First-principles data

| Compound | Case | Theory | Remark | Result |
|---|---|---|---|---|
| hydroxyl-terminated α-Al2O3(0001) at a bridging OH coverage of 15.3 nm⁻² | C atom (in C4H13N2Si; bonded to 3 H and N; one of 4 alike) of the adsorbed product of the step O-H* + SiH(NMe2)3 → O-SiH(NMe2)2* + HNMe2, areal coverage of 0.73 per square nanometer | r2SCAN ΔSCF on r2SCAN+rVV10 geometries | not checked against measurements; the product may have lower forms | core-level C 1s binding-energy shift (relative to C bonded to 3 H and N in gaseous SiH(NMe2)3) -0.80 eV; initial-state part of the C 1s shift (relative to C bonded to 3 H and N in gaseous SiH(NMe2)3) -0.04 eV; final-state (screening) part of the C 1s shift (relative to C bonded to 3 H and N in gaseous SiH(NMe2)3) -0.76 eV |
| bare Cu(100) | ordered monolayer of the phosphonic acid C8H19O3P (R-PO(OH)2 → RPO3H* + ½ H2, R = octyl) | optB88-vdW on rev-vdW-DF2 geometries | this kind of calculation missed its lab check; at one density or more, a proton has passed between the heads, so the equation gives their average form | packing density with the lowest energy per molecule (out of 3.94, 4.51 and 5.26) 4.51 molecules/nm² |